{"formula": "CaNiMoO₆", "sg": "No. 19", "xc": "r²SCAN+U", "magnetic moment [μB per atom]": 0.00}
{"formula": "In₂SbSe₅", "sg": "No. 6", "xc": "r²SCAN+rVV10", "E_f [eV per atom]": -0.49}
{"formula": "ZnRu₂Ba₂Sb₄", "sg": "No. 129", "xc": "r2SCAN", "V/N [Å³/atom]": 26.6}
{"formula": "Zn₂N", "sg": "No. 164", "xc": "r2SCAN", "density ρ [g/cm3]": 5.95, "energy relative to competing phases [meV per atom]": 89, "atomization energy per atom [eV per atom]": 2.51, "electronic density of states at the Fermi level N(EF) [per eV per atom]": 0.27}
{"formula": "Cr₅Mg₂C₃", "sg": "No. 11", "xc": "r2SCAN", "V/N [Å³/atom]": 11.7}
{"formula": "Ni3Fe6TeO15", "sg": "R3c", "case": "transition: Néel", "xc": "HSE06 fit to orders, Monte Carlo", "Néel temperature from HSE06 energy mapping [K]": 548}
{"formula": "Ag₅SbPON", "sg": "No. 51", "xc": "r²SCAN+rVV10", "density ρ [g/cm3]": 7.22, "energy relative to competing phases [meV per atom]": 276, "atomization energy per atom [eV per atom]": 3.48, "electronic density of states at the Fermi level N(EF) [per eV per atom]": 0.23}
{"formula": "MnFeBO4", "sg": "Pnma", "xc": "r²SCAN+U", "E(lowest collinear) − E(spin spiral) [meV per magnetic atom]": 0.0, "spin-spiral rotation angle per unit length [° per nm]": 0, "canting angle from collinear alignment of the spin spiral's closest spins that rotate relative to each other [degrees]": 0.00, "fractional lowering of the spin-twist energy by competing exchange [%]": 60}